Simulation summary

DFT-PBEsol gives a neutral tellurium vacancy (site 2 of 4) in Sc5RbTe8 in No. 12 (supercell size: 28 atoms) (remark: doubtful: it relaxed to a cell whose proportions differ from the given one's by over 8%) a total spin magnetic moment of the cell of 1.122 μ_B and a max. atomic spin moment ms of 0.101 μ_B.
DFT (LDA) predicts that selenium replacing nitrogen (3-fold site) in CaN6 in No. 70 (doped with 2.08% selenium) has a total spin magnetic moment of the cell of 1 μ_B and a max. atomic spin moment ms of 0.454 μ_B.
r2SCAN+D3(BJ) predicts that tellurium replacing iodine in anti-Ruddlesden-Popper Na4OI2 (substituted fraction x = 1/10) has a total spin magnetic moment of the cell of 1 μ_B and a max. atomic spin moment ms of 0.255 μ_B.
WC predicts that Ni substituting for Rh in LiZrRhSn in F-43m (1 in 8) (remark: doubtful: the smearing may have much effect on the result) has a total spin magnetic moment of the cell of 0.000 μ_B and a max. atomic spin moment ms of 0.000 μ_B.
DFT-r2SCAN predicts that manganese replacing iron in FePO4 in No. 20 (substituted fraction x = 1/4) (remark: not the ground state) has a total spin magnetic moment of the cell of 19 μ_B and a max. atomic spin moment ms of 3.932 μ_B.
PBE0 predicts that a neutral indium-on-arsenic antisite (site 2 of 4) in AlIn2PAs2 in No. 156 (supercell size: 48 atoms) (remark: doubtful) has a total spin magnetic moment of the cell of 0.500 μ_B and a max. atomic spin moment ms of 0.103 μ_B.
MGGAC predicts that sodium replacing calcium in CaGe2O5 in No. 55 (substituted fraction x = 1/4) has a total spin magnetic moment of the cell of 0.998 μ_B and a max. atomic spin moment ms of 0.277 μ_B.
DFT-r2SCAN predicts that bismuth replacing sulfur (site 1 of 4) in RbSbS2 in No. 2 (substituted fraction x = 1/16) has a total spin magnetic moment of the cell of 1 μ_B and a max. atomic spin moment ms of 0.450 μ_B.
LDA+U gives bismuth replacing gadolinium in hexagonal Gd2O3 in No. 164 (substituted fraction x = 1/12) a total spin magnetic moment of the cell of 77 μ_B and a max. atomic spin moment ms of 6.860 μ_B.
SCAN+rVV10 gives a neutral Au vacancy in Fr4AuBr3 in Cmmm (32-atom cell) a total spin magnetic moment of the cell of 1.001 μ_B and a max. atomic spin moment ms of 0.013 μ_B.
PBEsol+D3(BJ) predicts that a neutral phosphorus vacancy in Al5NP4 in No. 82 (supercell size: 30 atoms) has a total spin magnetic moment of the cell of 0.978 μ_B and a max. atomic spin moment ms of 0.059 μ_B.
DFT (LDA) predicts that a neutral Se vacancy in Mo3VS6Se2 in P-6m2 (36-atom cell) (remark: doubtful) has a total spin magnetic moment of the cell of 0.470 μ_B and a max. atomic spin moment ms of 0.154 μ_B.
mBEEF predicts that a neutral aluminum-on-arsenic antisite (site 2 of 6) in Al4GaInAs6 in No. 156 (supercell size: 48 atoms) (remark: doubtful) has a total spin magnetic moment of the cell of 0.202 μ_B and a max. atomic spin moment ms of 0.018 μ_B.
Hartree-Fock predicts that scandium replacing calcium in CuCaF5 in No. 15 (substituted fraction x = 1/4) (remark: not the ground state) has a total spin magnetic moment of the cell of 7 μ_B and a max. atomic spin moment ms of 1.778 μ_B.
r2SCAN+D3(BJ)-ATM predicts that P substituting for S in AgInGeS4 in I-4 (1 in 20) has a total spin magnetic moment of the cell of 1 μ_B and a max. atomic spin moment ms of 0.420 μ_B.
DFT-r2SCAN predicts that tin replacing aluminum (site 1 of 2) in Al2CaO4 in No. 11 (substituted fraction x = 1/8) has a total spin magnetic moment of the cell of 1 μ_B and a max. atomic spin moment ms of 0.172 μ_B.
DFT-r2SCAN predicts that Sb substituting for Se in Cs2SeF2Cl4 in I4/mmm (1 in 4) has a total spin magnetic moment of the cell of 1 μ_B and a max. atomic spin moment ms of 0.176 μ_B.
r2SCAN+D4 gives Na substituting for Mg in K2MgC2O6 in R-3m (1 in 4) (remark: doubtful: the moment doesn't fit the electron count, so bands are partly filled on this k-mesh) a total spin magnetic moment of the cell of 0.774 μ_B and a max. atomic spin moment ms of 0.029 μ_B.
r2SCAN+D3(BJ) gives phosphorus replacing sulfur (site 4 of 6) in Sn3ZrS6Se2 in No. 156 (substituted fraction x = 1/18) a total spin magnetic moment of the cell of 1 μ_B and a max. atomic spin moment ms of 0.451 μ_B.
DFT-HSE06 gives chlorine replacing oxygen (5-fold site) in orthorhombic perovskite VCaO3 (doped with 4.17% chlorine) a total spin magnetic moment of the cell of 9 μ_B and a max. atomic spin moment ms of 1.175 μ_B.
DFT-r2SCAN predicts that sodium replacing zirconium in tetragonal ZrO2 (substituted fraction x = 1/8) has a total spin magnetic moment of the cell of 3 μ_B and a max. atomic spin moment ms of 0.294 μ_B.
rVV10 gives lithium on a lattice site in 3R graphite (C) (substituted fraction x = 1/64) (remark: doubtful: the moment doesn't fit the electron count, so bands are partly filled on this k-mesh) a total spin magnetic moment of the cell of 2.797 μ_B and a max. atomic spin moment ms of 0.315 μ_B.
DFT-r2SCAN gives a neutral tantalum vacancy (site 2 of 2) in VTa3N4 in No. 187 (supercell size: 32 atoms) (remark: doubtful) a total spin magnetic moment of the cell of 0.189 μ_B and a max. atomic spin moment ms of 0.037 μ_B.
DSH gives a neutral molybdenum vacancy in Mo2ZnMgN4 in No. 164 (supercell size: 32 atoms) (remark: doubtful) a total spin magnetic moment of the cell of 0.222 μ_B and a max. atomic spin moment ms of 0.145 μ_B.